At the r²SCAN+D3(BJ) level, neutral V_In (site 4 of 7) in In₇GaSe₆S₂ (P1, triclinic) (simulation box of 32 atoms) shows a theoretical largest eigenvalue gap in the neighborhood of the Fermi level of 0.966 eV and a theoretical gap between the highest occupied and lowest unoccupied levels of 0.000 eV.